{"formula": "tetragonal Zn2SnSiSb4", "sg": "I-4", "xc": "DFT-HSE06", "net spin moment [Bohr magnetons per atom]": 0.0}